Simulation summary

Within r2SCAN+rVV10, CaSb2S4 (R-3m) is found to have a magnetic moment per atom of 0.0 Bohr magnetons per atom.